Computed values

CsNaV2Cl8 (R-3) was studied in HSE06, where its size of the largest magnetic moment inside any vanadium atomic sphere equals 1.66 μB. Within HSE06, C20H28MnNa2O26 (C2/m) is found to have a size of the largest magnetic moment inside any manganese atomic sphere of 4.26 μB. GeNiO6Sb (P-31c) was studied in HSE06, where its size of the largest magnetic moment inside any nickel atomic sphere equals 1.78 μB and its size of the largest magnetic moment inside any oxygen atomic sphere equals 0.42 μB. Within HSE06, Ba4Sr2La2Co4O15 (Cc) is found to have a size of the largest magnetic moment inside any cobalt atomic sphere of 2.93 μB and a size of the largest magnetic moment inside any oxygen atomic sphere of 0.25 μB. Within HSE06, F5KLiPd (C2/c) is found to have a size of the largest magnetic moment inside any palladium atomic sphere of 0.56 μB. Within HSE06, K2ScTe3O12 (R-3m) is found to have a size of the largest magnetic moment inside any oxygen atomic sphere of 0.12 μB. Within HSE06, Cl6CoRbSe (P1) is found to have a size of the largest magnetic moment inside any cobalt atomic sphere of 2.59 μB, a size of the largest magnetic moment inside any selenium atomic sphere of 0.33 μB and a size of the largest magnetic moment inside any chlorine atomic sphere of 0.12 μB. AcCu3F12Li4 (Im-3) was studied in HSE06, where its size of the largest magnetic moment inside any copper atomic sphere equals 0.57 μB. CoHO5P (P-1) was studied in HSE06, where its size of the largest magnetic moment inside any cobalt atomic sphere equals 0.96 μB. Within HSE06, Ba2CeCo2O6 (C2/m) is found to have a size of the largest magnetic moment inside any cobalt atomic sphere of 2.40 μB and a size of the largest magnetic moment inside any oxygen atomic sphere of 0.11 μB. CsTlFe2Br8 (P-1) was studied in HSE06, where its size of the largest magnetic moment inside any iron atomic sphere equals 3.93 μB and its size of the largest magnetic moment inside any bromine atomic sphere equals 0.14 μB. Within HSE06, K2Pa2S5 (Cmce) is found to have a size of the largest magnetic moment inside any protactinium atomic sphere of 0.85 μB. C24H20CuN14O6 (P-1) was studied in HSE06, where its size of the largest magnetic moment inside any copper atomic sphere equals 0.73 μB. Within HSE06, BiEu2FeO7 (Imma) is found to have a size of the largest magnetic moment inside any europium atomic sphere of 5.91 μB, a size of the largest magnetic moment inside any iron atomic sphere of 4.05 μB and a size of the largest magnetic moment inside any oxygen atomic sphere of 0.22 μB. In2Ti3Se6 (P-1) was studied in HSE06, where its size of the largest magnetic moment inside any titanium atomic sphere equals 0.73 μB. O6PtRhSn (P42nm) was studied in HSE06, where its size of the largest magnetic moment inside any rhodium atomic sphere equals 0.53 μB. RbCo2RhCl8 (R-3) was studied in HSE06, where its size of the largest magnetic moment inside any cobalt atomic sphere equals 2.56 μB. Within HSE06, N6Pa3Si (Cmc21) is found to have a size of the largest magnetic moment inside any protactinium atomic sphere of 0.30 μB. Within HSE06, Cs2KMgF6 (Fm-3m) is found to have a size of the largest magnetic moment inside any fluorine atomic sphere of 0.17 μB. HIPaS (R3m) was studied in HSE06, where its size of the largest magnetic moment inside any protactinium atomic sphere equals 0.78 μB. Within HSE06, BaSrMn2O5 (P4/mmm) is found to have a size of the largest magnetic moment inside any manganese atomic sphere of 3.20 μB. Within HSE06, O8P2Rb3Sr (C2/m) is found to have a size of the largest magnetic moment inside any oxygen atomic sphere of 0.31 μB. C35H24Cu2N2O14 (P-1) was studied in HSE06, where its size of the largest magnetic moment inside any copper atomic sphere equals 0.76 μB. SrCa3Mn4O12 (Pm) was studied in HSE06, where its size of the largest magnetic moment inside any manganese atomic sphere equals 2.56 μB. MnNa4O4 (P-1) was studied in HSE06, where its size of the largest magnetic moment inside any manganese atomic sphere equals 2.38 μB. Ba3CoO5 (I4/mcm) was studied in HSE06, where its size of the largest magnetic moment inside any cobalt atomic sphere equals 3.05 μB and its size of the largest magnetic moment inside any oxygen atomic sphere equals 0.38 μB. Within HSE06, I15La10Os2 (P-1) is found to have a size of the largest magnetic moment inside any osmium atomic sphere of 0.12 μB. Within HSE06, F7HfMnRb (Cmcm) is found to have a size of the largest magnetic moment inside any manganese atomic sphere of 4.32 μB. Cr2O13V4 (P21/c) was studied in HSE06, where its size of the largest magnetic moment inside any chromium atomic sphere equals 2.39 μB. Within HSE06, C12H12Br4CuN2 (P-1) is found to have a size of the largest magnetic moment inside any copper atomic sphere of 0.61 μB. CuNi2S4 (Cmmm) was studied in HSE06, where its size of the largest magnetic moment inside any nickel atomic sphere equals 0.83 μB. Within HSE06, Co2NiSi2 (Pmma) is found to have a size of the largest magnetic moment inside any cobalt atomic sphere of 1.17 μB and a size of the largest magnetic moment inside any nickel atomic sphere of 0.28 μB.